Simulation summary

When an F atom (bonded to B) of intact adsorbed BF3 on pristine (-111) facet of m-HfO2 (coverage 0.76 per nm²) is calculated with PBEsol ΔSCF on r2SCAN+rVV10 geometries (remark: its lab check passed, but had no case like this), the core-level F 1s binding energy (from the vacuum level of the adsorbate-free surface, calibrated to one measured line) is 691.29 eV.